DFT results

AM05 gives Ga$_2$Zn$_4$CaSr$_5$ [P3m1, #156] (remark: doubtful: it includes the strain energy of another functional's geometry) an energy of mixing ΔE$_{mix}$ (reference states: Ca$_3$Zn$_2$Ga and Sr$_3$Zn$_2$Ga, both in space group P$\bar{3}$m1) of 7.380 meV/atom.